DFT results

ordered Zr₀.₅Ti₀.₅Si₂ (Amm2, #38), (001) plane strained biaxially by +2% / GGA-PBEsol / N(E) within ~0.2 eV of EF: 0.261 states/eV per atom / strain energy per atom: 11.62 meV per atom / ⟨σ∥⟩ (tension positive): 5.993 GPa
W3MoTeSe7 (Pm), -1.5% biaxial strain in the (001) plane / PBE+D3(BJ) / strain energy per atom: 6.486 meV per atom / ⟨σ∥⟩ (tension positive): -3.314 GPa
InSc₂N₃ (I4/mmm, #139) / GGA-PBE / average volume per atom: 12 A^3/atom
ZnGeN2 (R-3m) / GGA-PBEsol / a-axis length: 2.955 Å / c-axis length: 15.05 Å / volumetric mass density: 7.270 g/cm³ / ⟨dNN⟩: 2.077 Å
PbSnSTe (Cm) / HSE (remark: doubtful: it includes the strain energy of another functional's geometry) / E − E(R3m ordering): -6.087 meV per atom
ordered Si₁.₅Ge₁.₅N₄ (Pm, #6), under biaxial strain of -2.25% in the (001) plane, other dimensions fixed / PBE0@PBE / calculated E_gap: 6.0 eV
Hf₂N₂S (P6₃/mmc, #194) / PET-MAD-S 1.6 (machine-learned potential) / bulk elastic modulus: 169 GPa
HfWN₂ (P6̄m2, #187) / r²SCAN / E_form: -1.0 eV atom⁻¹